DFT results

At the r2SCAN meta-GGA level, TaVIr2O8 (Immm, no. 71) shows a lowest q = 0 optical phonon frequency ν_opt (minus sign if imaginary) of 71.81 cm⁻¹.
At the DFT (PBEsol) level, Ti4VPd3 (P4/mmm) (remark: without LO-TO splitting) shows a top zone-centre optical mode of 332 cm⁻¹.
According to DFT (PBEsol), LaCuNiGe2 (I-4m2) has a volume per atom of 17.2 Å3/atom.
At the r2SCAN+rVV10+SOC level, ZrVS3Se (P3m1) shows a net magnetic moment μ of 0.17 Bohr magnetons per atom.
At the GFN1-xTB (tight binding) level, 3R graphite (C) (+1% uniaxial strain along [11-20]) shows a strain energy per atom of 2.810 meV per atom and a longitudinal stress in uniaxial tension (+) or compression (−) of 10.48 GPa.
According to SevenNet-l3i5 (machine-learned potential), InAl3P3As (P3m1, no. 156) has a heat of formation of -0.48 eV per atom.
At the TASK level, γ-P3N5 (Imm2, no. 44) (at 16 GPa) shows a calculated minimum vertical band gap of 4.339 eV.
At the r2SCAN+rVV10 level, PbHgSeTe (P-6m2, no. 187) (on the lattice of SnHgSeTe) shows a mean nearest-neighbour (NN) spacing of 2.807 Å and an average Pb-site bond length (4 nearest neighbors) of 2.902 Å.